Simulation summary

oxygen vacancy (V_O) close to the interface between amorphous Al2O3 and amorphous In3GaZn2O8, 2.3 Å from interface 1 in a-In3GaZn2O8, coordinated by 2 Ga and 1 Zn by HSE06 (remark: one site in one model; a metastable level; the glass itself may hold the carrier; not converged with the cell's size; this method missed its lab check; includes rebonding) → vertical transition level relative to the a-In3GaZn2O8 valence band maximum, q = +1 → 0 2.91 eV, Franck-Condon shift in the final state of the +1 → 0 charge transition 0.85 eV, vertical transition level relative to the a-In3GaZn2O8 valence band maximum, q = 0 → +1 0.82 eV, Franck-Condon shift in the final state of the 0 → +1 charge transition 1.25 eV, ΔQ = (Σ mi ΔR_i²)^½ between charge states +1 and 0 16.7 amu^½ Å